Computed values

GaAl₅PAs₅ (Pmm2, orthorhombic), Sb_P, 1 out of 4 by evGW0@r2SCAN → calculated width of the largest electronic gap close to E_F 1.802 eV, calculated energy separation between the highest filled and lowest empty states 1.802 eV
Pt₃S₃Te₂Se (Cm, monoclinic) by r2SCAN+D3(BJ) → average distance from Se to its 3 nearest neighbors 2.579 angstrom, average distance from Te to its 3 nearest neighbors 2.629 angstrom
intermetallic Y₃Ni₈Ga (Cm, monoclinic), Ga_Y[0] (next to 1 Ga, 12 Ni and 3 Y), simulation box of 36 atoms by SG4 → density of states within about 0.4 eV of the Fermi energy 0.821 states/eV per atom
LaZn₃Si (lanthanum zinc silicide) (I4mm, tetragonal) by r2SCAN → cell length a 4.198 angstrom, lattice parameter c 10.64 angstrom
Rb5CuBi2 (R-3m) by HSE06 → ΔE_f -0.35 eV/atom
Ba2TiRuO6 (P4/mmm) by r2SCAN-L → density of states within about 0.4 eV of the Fermi energy 0.374 states/eV per atom
HfSn₃S₃Se₅ (P3m1, trigonal), Sn_Se[0] (site 3 of 5), vs. pure elements, 36 atoms/cell by rVV10 → formation energy E_f 0.18 eV
Hf4ZrC5 (I4/mmm), neutral H interstitial, 50-atom cell by HSEsol → density of states within about 0.4 eV of the Fermi energy 0.092 states/eV per atom
intermetallic NiFe(110) slab (I4₁/amd, tetragonal), film thickness 9.9 Å by PBEsol → net magnetic moment μ 1.67 μ_B/atom
NaBH₃ (P1̄, triclinic), Bᵢ[0], simulation box of 60 atoms by r2SCAN → net spin magnetic moment per cell 1 μ_B, largest atomic spin magnetic moment 0.074 μ_B
Cd₂GeAs₄ (Pnma, orthorhombic), Pb_Cd, 1 out of 8 by PBEsol → energy of substitution 0.69 eV
intermetallic MgAuCu₂(100) slab (I4/mmm, tetragonal), film thickness 7.7 Å by HSE06 (remark: doubtful: it includes the strain energy of another functional's geometry) → surface energy σ 1.15 J/m²
Sb₁₂Se₂Te₂₁ (P1, triclinic), closely spaced dopants by r2SCAN+D3(BJ) (remark: doubtful: it includes the strain energy of another functional's geometry) → pairwise interaction energy ΔE_int (positive = repulsive) -0.491 eV
V₃Mo₅N₈ (vanadium molybdenum nitride) (P6̄m2, hexagonal), Ti_V (site 1 of 2), doped with 11.1% titanium by r2SCAN → cell length a 2.822 angstrom, lattice parameter c 22.11 angstrom, ⟨d_NN⟩ (dopant site, 6-fold coordination) 2.120 angstrom, relative change in mean atomic volume 0.534 %
Y₅GeTe₄(001) slab (I4/m, tetragonal), film thickness 9.0 Å by HSEsol (remark: doubtful: it includes the strain energy of another functional's geometry) → surface energy σ 0.56 J/m²
Sr3Pt (P312), Y substituting for Sr, 1 in 18 by PBEsol → density of states within about 0.4 eV of the Fermi energy 0.653 states/eV per atom
lizardite (Mg₃H₄Si₂O₉) (P31m, trigonal), nanosheet, 2 layers thick by rVV10 (remark: doubtful) → work function φ 1.55 eV
intermetallic HfFePtAl (F4̄3m, cubic) by PBEsol → softest optical mode frequency at q = 0 (negative if unstable) 155.6 cm-1
intermetallic TiTaAl, (101̄0)-oriented slab, ~8 Å thick, outermost Al replaced by In by mBEEF → density of states within about 0.2 eV of the Fermi energy 0.844 states/eV per atom
Cs₂ThIBr₅ (I4mm, tetragonal) by r2SCAN → ΔE_f -2.16 eV/atom
CaRuSn (P4/nmm), (100) surface, 11.3 Å film by LDA (remark: doubtful: it includes the strain energy of another functional's geometry) → surface energy σ 1.36 J/m²
Pb₂Sn₂S₃Se(110) slab (P4mm, tetragonal), film thickness 11.7 Å by HISS+SOC → CBM depth below vacuum 3.23 eV
MgGa₂Se₂Te₂ (C2, monoclinic), Li_Mg, 1 out of 5 by BEEF-vdW (remark: doubtful: the moment doesn't fit the electron count, so bands are partly filled on this k-mesh) → net spin magnetic moment per cell 0.688 μ_B, largest atomic spin magnetic moment 0.081 μ_B
perovskite ScVO₃ by GAM → largest atomic spin magnetic moment 1.891 μ_B
intermetallic Ca₃Mg₂In₃(100) slab (Immm, orthorhombic), film thickness 11.7 Å by mBEEF → work function φ 3.63 eV
hP12-tungsten diboride (P6₃/mmc, hexagonal), Ga_W, 1 out of 16 by PBEsol → density of states within about 0.4 eV of the Fermi energy 0.273 states/eV per atom
intermetallic Ni₉In₂Sn (P4/mmm, tetragonal), Zn_Ni (site 1 of 4), 1 out of 36 by r2SCAN → energy of substitution -0.04 eV
Fe5Pt5Pd2, (100) film, about 12 Å thick (on the ordered crystal's own axes), with Ni for the outermost Fe by PBEsol → work function φ 5.08 eV
Ge₁₁Si (R3, rhombohedral), V_Ge[0] (site 6 of 7), 48-atom host supercell, Si-rich regime by LAK (remark: doubtful: it includes the strain energy of another functional's geometry) → formation energy E_f 2.82 eV
TaVO5 (Pnma), Zn substituting for V, 1 in 4 by PBEsol → calculated energy separation between the highest filled and lowest empty states 0.000 eV
SrIr₂SnSb (strontium iridium tin antimonide) (P4/nmm, tetragonal), (100)-oriented surface, film thickness 6.6 Å by r2SCAN+SOC → work function φ 3.78 eV
Ca₂WO₅ (calcium tungsten oxide) (C2, monoclinic), (001)-oriented surface, film thickness 21.5 Å by LDA → valence band maximum below the vacuum level 5.60 eV